First-principles data

- trigonal Al₄Ga₃InN₈ (P3m1): DFT (r2SCAN) (remark: without LO-TO splitting) ω_max(Γ) 843 cm⁻¹
- cubic IrFe₃ (Pm3̄n): DFT (r2SCAN) (remark: without LO-TO splitting) ω_max(Γ) 340 cm⁻¹